Simulation summary

According to HSE06, Mg3Te2Se in Cc has a calculated Eg (with SOC) of 2.98 eV.

According to HSEsol, Cd3Zn8BeTe12 in #1 has a calculated Eg (with SOC) of 1.83 eV, a volumetric mass density of 5.77 g/cc and a formation energy with respect to competing phases of 13 meV atom⁻¹.

At the HSE06 level, Ti9SnO20 in C2/m shows a calculated Eg (with SOC) of 3.44 eV.

According to HSE06, Al16Sb15AsO48 in R3 has a calculated Eg (with SOC) of 3.88 eV.

According to r2SCANh, Cu16TaP15N32 in #82 has a calculated Eg (with SOC) of 2.72 eV, a volumetric mass density of 5.63 g/cc and a formation energy with respect to competing phases of 22 meV atom⁻¹.

At the HSE06 level, Ca15PbBi32O64 in #12 shows a calculated Eg (with SOC) of 2.31 eV.

At the r2SCANh level, Ga17SbO18(AsO4)6 in #1 shows a calculated Eg (with SOC) of 2.51 eV, a volumetric mass density of 5.25 g/cc and a formation energy with respect to competing phases of 48 meV atom⁻¹.

According to r2SCANh, Al32C16TeSe7S8 in #82 has a calculated Eg (with SOC) of 2.24 eV, a volumetric mass density of 3.25 g/cc and a formation energy with respect to competing phases of 22 meV atom⁻¹.

At the r2SCANh level, Tl8ZrTi7W8O40F8 in #8 shows a calculated Eg (with SOC) of 4.12 eV, a volumetric mass density of 6.55 g/cc and a formation energy with respect to competing phases of 31 meV atom⁻¹.

According to HSE06, Ca8HfSn15O40 in #8 has a calculated Eg (with SOC) of 3.46 eV, a volumetric mass density of 5.33 g/cc and a formation energy with respect to competing phases of 79 meV atom⁻¹.

According to r2SCANh, Bi16Zr7TiO40 in #8 has a calculated Eg (with SOC) of 2.09 eV, a volumetric mass density of 9.19 g/cc and a formation energy with respect to competing phases of 82 meV atom⁻¹.

According to HSE06, Sr15CaY8Ta8O48 in #82 has a calculated Eg (with SOC) of 5.42 eV.

At the HSE06 level, MgZn23Ga24O24N24 in #8 shows a calculated Eg (with SOC) of 1.82 eV.

At the HSEsol level, Ag8BiMg16Ga7Te32 in #121 shows a calculated Eg (with SOC) of 1.55 eV, a volumetric mass density of 4.92 g/cc and a formation energy with respect to competing phases of 25 meV atom⁻¹.

According to r2SCANh, Mg8Cd7ZnO16 in P-1 has a calculated Eg (with SOC) of 3.02 eV, a volumetric mass density of 6.20 g/cc and a formation energy with respect to competing phases of 70 meV atom⁻¹.

At the r2SCANh level, In8TiSi7O28 in #8 shows a calculated Eg (with SOC) of 4.54 eV, a volumetric mass density of 5.03 g/cc and a formation energy with respect to competing phases of 11 meV atom⁻¹.

At the r2SCANh level, Pb16HfTi7O32 in #8 shows a calculated Eg (with SOC) of 3.35 eV and a volumetric mass density of 7.14 g/cc.

At the r2SCANh level, Ag24TaP7Se32 in Cm shows a calculated Eg (with SOC) of 1.50 eV, a volumetric mass density of 5.76 g/cc and a formation energy with respect to competing phases of 9 meV atom⁻¹.

According to B3LYP, ScGa31O48 in #146 has a calculated Eg (with SOC) of 4.68 eV, a volumetric mass density of 6.20 g/cc and a formation energy with respect to competing phases of 65 meV atom⁻¹.

At the r2SCANh level, PbMg40Zn7N32 in Imm2 shows a calculated Eg (with SOC) of 1.09 eV, a volumetric mass density of 3.51 g/cc and a formation energy with respect to competing phases of 143 meV atom⁻¹.

According to HSE06, Cs3La3HgCd2Se9 in #63 has a calculated Eg (with SOC) of 2.63 eV.

According to HSE06, Al72SbO72N23 in #156 has a calculated Eg (with SOC) of 2.97 eV.

At the HSE06 level, GaAl7N8 in #8 shows a calculated Eg (with SOC) of 5.24 eV, a volumetric mass density of 3.66 g/cc and a formation energy with respect to competing phases of 3 meV atom⁻¹.

At the HSE06 level, La12Sn5S28 in #1 shows a calculated Eg (with SOC) of 2.39 eV.